{"formula": "KCuTe", "sg": "Cmcm", "xc": "SevenNet-l3i5 (machine-learned potential)", "remark": "doubtful: it relaxed to a cell whose proportions differ from the given one's by over 8%", "modulus of rigidity (Hill average) [GPa]": 4.78, "Young's modulus (Voigt–Reuss–Hill average) [GPa]": 12.79, "VRH Poisson's ratio": 0.338, "aggregate compressional wave velocity VP [km s⁻¹]": 2.460, "vt (polycrystal) [km s⁻¹]": 1.218, "ΘD (elastic) [K]": 119.5}
{"formula": "La3CuO6", "sg": "P2/m", "xc": "r2SCAN", "mean high-frequency relative permittivity": 5.304, "orientationally averaged refractive index in the long-wavelength limit": 2.303}